First-principles data

Crystal	Space group	System	Theory	Remark	Result	measured
NbTe$_{4}$	C2/c, no. 15	$\mathrm{Lu_{Nb}}$, 1-in-6 replacement	DFT-PBEsol	-	substitution energy -1.44 eV	-
NdIrInGa$_{4}$	P4/mmm, no. 123	-	DFT-PBEsol	-	density of states within about 0.4 eV of the Fermi level 1.003 states/eV per atom; spin polarisation near the Fermi level 67.69 %; largest spin moment on one atom 2.996 μB	-
ordered Sb$_{2}$S$_{0.5}$Te$_{2.5}$	-	2D form	DFT (r2SCAN)	-	electron affinity 4.29 eV	-
LaFeCN	P4/nmm, no. 129	$\mathrm{Mn_{Fe}}$, 1-in-8 replacement	DFT (r2SCAN)	-	density of states within about 0.4 eV of the Fermi level 0.313 states/eV per atom; spin polarisation near the Fermi level 27.71 %; net spin moment of the cell 13.9 μB; largest spin moment on one atom 2.125 μB	-
SeS	P2$_{1}$2$_{1}$2$_{1}$, no. 19	$\mathrm{P_{S}}$ (site 2 of 2), 1-in-16 replacement	rVV10	-	substitution energy 0.73 eV	-
RuI$_{3}$	P$\bar{3}$1m, no. 162	$\mathrm{Sn_{Ru}}$, 1-in-6 replacement	DFT (r2SCAN)	-	density of states within about 0.4 eV of the Fermi level 0.748 states/eV per atom; spin polarisation near the Fermi level -49.56 %; net spin moment of the cell 3.949 μB; largest spin moment on one atom 0.693 μB	-
Sr$_{2}$BiSbO$_{2}$Te$_{3}$	Cm, no. 8	-	hybrid DFT (HSE06)	-	energy of mixing from Sr2Bi2O2Te3 and Sr2Sb2O2Te3 in the C2/m structure -0.414 meV/atom	-
RbBiF$_{6}$(11$\bar{2}$0)	R$\bar{3}$, no. 148	11.7 Å thick layer	SevenNet-l3i5 (machine-learned potential)	-	surface energy 0.05 J/m2	-
Co$_{5}$CuAl$_{6}$	Cmmm, no. 65	neutral $\mathrm{V_{Al}}$ (next to 6 Al, 6 Co and 2 Cu), cell size N$_{atoms}$ = 36	DFT-PBEsol	doubtful: the result may have an error that comes from the set-up or the analysis	mean outward shift of the defect site's first shell of neighbours -0.038 Å	-
ordered Ga$_{0.5}$Al$_{0.5}$As$_{0.5}$Sb$_{0.5}$	Pmc2$_{1}$, no. 26	-	PET-OMat-S (machine-learned potential)	-	formation energy -0.25 eV/atom	-
rhombohedral BaBiO$_{3}$	-	$\mathrm{Mn_{Bi}}$ (site 2 of 2), 1-in-6 replacement	hybrid DFT (HSE06)	doubtful: it includes the strain energy of another functional's geometry	substitution energy -1.33 eV	-
RbTlI2	R-3m	(10-10) surface, 7.2 Å film	DFT (r2SCAN)	-	electron affinity 1.68 eV	-
Sc$_{4}$HfAl$_{2}$(10$\bar{1}$1)	R$\bar{3}$m, no. 166	8.2 Å thick layer	DFT (r2SCAN)	-	work function 2.87 eV	-
Mo10Si5P	C2	neutral Mo vacancy (6-fold site), 32-atom cell, from the pure elements	DFT-PBEsol	-	formation energy 1.25 eV	-
β-TeI	-	2D form, layer number N = 1	HISS	-	mean electron effective mass 0.38 m_e	-
GeSiN2O	Pc	F substituting for O (next to 1 Ge and 1 Si), 1 in 8	r2SCAN+D3(BJ)	doubtful: it includes the strain energy of another functional's geometry	substitution energy 1.37 eV	-
PdNi$_{7}$Ge$_{4}$	Pm, no. 6	$\mathrm{Ir_{Ni}}$ (site 2 of 7), 1-in-14 replacement	DFT (r2SCAN)	-	density of states within about 0.4 eV of the Fermi level 0.424 states/eV per atom	-
Ti	C2/m, no. 12	$\mathrm{Ta_{Ti}}$ (site 1 of 2), 1-in-36 replacement	r2SCAN+SOC	doubtful: it includes the strain energy of another functional's geometry	substitution energy 0.19 eV	-
Ta3Mo5	I4mm	(100) surface, 9.0 Å film	DFT (r2SCAN)	-	work function 4.58 eV	-
Ta3Sn	Pm-3n	La substituting for Ta, 1 in 24	r2SCAN+SOC	-	density of states within about 0.4 eV of the Fermi level 0.869 states/eV per atom	-
TaGa$_{2}$Al	I4/mmm, no. 139	-	PET-OMAD-S (machine-learned potential)	-	bulk modulus 132 GPa	-
tetragonal SrTiO$_{3}$	I4/mcm, no. 140	-	hybrid DFT (HSE06)	-	density 5.146 g/cm³; mean distance to the nearest neighbour 2.100 Å; lattice constant a 5.510 Å; lattice constant c 7.800 Å; mean distance from Sr to its 8 nearest neighbours 2.729 Å	a = 5.51, c = 7.798 Å (tetragonal, below 105 K); SrTiO3 (isometric, Pm-3m): density 5.13 g/cm³ (single crystal)
Ca$_{5}$Y$_{3}$S$_{8}$	R$\bar{3}$m, no. 166	$\mathrm{Pb_{Ca}}$ (site 1 of 3), 1-in-10 replacement	SOGGA11	doubtful: it includes the strain energy of another functional's geometry	substitution energy 3.47 eV	-
Sc$_{2}$Ir$_{2}$O$_{7}$	Fd$\bar{3}$m, no. 227	$\mathrm{Cr_{Ir}}$, 1-in-8 replacement	r2SCAN+rVV10	doubtful: it includes the strain energy of another functional's geometry	substitution energy -4.38 eV	-
CsZnInCl$_{6}$(11$\bar{2}$0)	P312, no. 149	9.7 Å thick layer	hybrid DFT (HSE06)	-	ionization energy 8.27 eV	-
Pd$_{3}$In	Pm$\bar{3}$m, no. 221	$\mathrm{Sb_{In}}$, 1-in-8 replacement	hybrid DFT (HSE06)	-	density of states within about 0.4 eV of the Fermi level 0.491 states/eV per atom	-
ordered Rb$_{2}$Te$_{0.5}$S$_{0.5}$Se$_{2}$	Cm, no. 8	-	PET-OMat-S (machine-learned potential)	-	volume 36.5 Å³/atom	-
ZnO	R3m	(11-20) surface, 4.8 Å film	DFT-PBEsol	-	ionization energy 5.99 eV	ZnO (P63mc): ionisation energy 7.92 eV
NiO$_{2}$F	C222$_{1}$, no. 20	neutral $\mathrm{O_{i}}$, cell size N$_{atoms}$ = 32	DFT (r2SCAN)	-	density of states within about 0.4 eV of the Fermi level 0.169 states/eV per atom; spin polarisation near the Fermi level 93.62 %; net spin moment of the cell 8 μB; largest spin moment on one atom 1.345 μB	-
InSbS$_{2}$Se	P2$_{1}$/m, no. 11	2D form, layer number N = 1	HSEsol	-	theoretical smallest direct gap 2.237 eV	-
Fe$_{2}$Co$_{5}$Ge(100)	Pbam, no. 55	7.3 Å thick layer	DFT (r2SCAN)	-	surface energy 2.16 J/m2	-
Sr$_{2}$GeO$_{4}$	P2$_{1}$/c, no. 14	$\mathrm{Si_{O}}$ (site 3 of 4), 1-in-16 replacement	hybrid DFT (HSE06)	-	lattice constant a 5.917 Å; lattice constant b 7.720 Å; lattice constant c 11.82 Å; mean distance from the doped site to its nearest neighbour 1.862 Å; change in volume per atom 9.869 %	-